According to optB88-vdW, an isolated sheet of TaS<sub>2</sub> in R-3m, #166 (3 layers) has a N(E<sub>F</sub>) of 0.506 states/eV per atom.

According to r2SCAN meta-GGA, a (0001) slab of Mn<sub>3</sub>Pt in P6<sub>3</sub>/mmc, #194 (7.9 Å film) (remark: doubtful) has a N(E<sub>F</sub>) of 0.580 states/eV per atom.

At the GGA-PBEsol level, a (110) slab of TaNbSe<sub>8</sub> in P422, #89 (12.5 Å film) (remark: doubtful) shows a N(E<sub>F</sub>) of 0.245 states/eV per atom.

At the PBE+D3(BJ) level, an isolated sheet of HfSeTe in P3m1, #156 (5 layers) shows a N(E<sub>F</sub>) of 0.240 states/eV per atom.

At the PBE+D3(BJ) level, a sheet of CdSiS3 in P3m1 (2 layers) shows a N(E<sub>F</sub>) of 0.314 states/eV per atom.

At the PW91 level, a (100) slab of δ′-Ti<sub>2</sub>N in I4<sub>1</sub>/amd, #141 (10.3 Å film) shows a N(E<sub>F</sub>) of 0.790 states/eV per atom.

At the LDA (VWN) level, a (111) slab of CaF2-type CoSi<sub>2</sub> (9.3 Å film) shows a N(E<sub>F</sub>) of 0.705 states/eV per atom.

According to GGA-PBEsol, an isolated sheet of SnCuO<sub>2</sub> in P4mm, #99 (2 layers) (remark: doubtful) has a N(E<sub>F</sub>) of 0.262 states/eV per atom.

At the r2SCAN meta-GGA level, HgPb<sub>2</sub>Sn in Cm, #8 shows a N(E<sub>F</sub>) of 0.483 states/eV per atom and a mean magnitude of the group velocity on the Fermi surface of 10.68 10⁵ m/s.

According to r²SCAN+D3(BJ)-ATM+SOC, a (010) slab of ZrTa in Cmmm, #65 (11.9 Å film) has a N(E<sub>F</sub>) of 1.400 states/eV per atom.

According to r2SCAN meta-GGA, a (010) slab of PtNiSi<sub>2</sub> in Pmn2<sub>1</sub>, #31 (5.4 Å film) has a N(E<sub>F</sub>) of 0.699 states/eV per atom.

At the GGA-PBE level, a (110) slab of LaB<sub>5</sub>C in P4mm, #99 (8.8 Å film) shows a N(E<sub>F</sub>) of 0.139 states/eV per atom.

At the GGA-PBE level, a (111) slab of In in Im-3m, #229 (7.7 Å film) (remark: doubtful) shows a N(E<sub>F</sub>) of 0.406 states/eV per atom.

According to RPBE, the (110) surface of B2 MgSc in Pm-3m (12.6 Å film) has a N(E<sub>F</sub>) of 1.318 states/eV per atom.

At the r2SCAN meta-GGA level, a (110) slab of MgTiAgTl in F-43m, #216 (9.6 Å film) (remark: doubtful) shows a N(E<sub>F</sub>) of 0.679 states/eV per atom.

At the DFT-LDA level, the (110) surface of Ag in Fm-3m (8.6 Å film) shows a N(E<sub>F</sub>) of 0.335 states/eV per atom.

At the revPBE level, the (110) surface of rock-salt HfC in Fm-3m (11.3 Å film) (remark: doubtful) shows a N(E<sub>F</sub>) of 0.305 states/eV per atom.

At the DFT-LDA level, a (11-20) slab of Si<sub>2</sub>CGe in R3m, #160 (6.9 Å film) shows a N(E<sub>F</sub>) of 0.303 states/eV per atom.

At the GGA-PBE level, a (010) slab of Ni<sub>2</sub>AlAs in Pmn2<sub>1</sub>, #31 (10.8 Å film) shows a N(E<sub>F</sub>) of 0.577 states/eV per atom.

At the DFT-LDA level, a (010)-oriented film of CaZrSi<sub>2</sub> (about 8 Å thick (on the ordered crystal's own axes)) shows a N(E<sub>F</sub>) of 0.874 states/eV per atom.

According to rev-vdW-DF2, an isolated sheet of Sn<sub>3</sub>SiGeC<sub>3</sub> in P3m1, #156 (2 layers) has a N(E<sub>F</sub>) of 0.193 states/eV per atom.

At the GGA-PBE level, a (110) slab of Co in Fm-3m, #225 (20.0 Å film) shows a N(E<sub>F</sub>) of 1.180 states/eV per atom, a DOS spin polarization near E<sub>F</sub> of -74.27 % and a maximum atom-resolved spin moment of 1.885 Bohr magnetons.

According to optB86b-vdW, CsK<sub>4</sub> in C2/m, #12 has a N(E<sub>F</sub>) of 0.865 states/eV per atom.

At the GGA-PBEsol level, a (010) slab of Ni<sub>2</sub>GeSi in Pmc2<sub>1</sub>, #26 (16.9 Å film) shows a N(E<sub>F</sub>) of 0.461 states/eV per atom.

According to GGA-PBEsol, a (111) slab of fcc Rh (10.9 Å film) has a N(E<sub>F</sub>) of 1.580 states/eV per atom.

At the r2SCAN meta-GGA level, the (11-20) surface of ScNbC2 in R-3m (9.6 Å film) shows a N(E<sub>F</sub>) of 0.135 states/eV per atom.

According to r2SCAN meta-GGA, MnP-type NiSi in Pnma, #62 has a N(E<sub>F</sub>) of 0.247 states/eV per atom.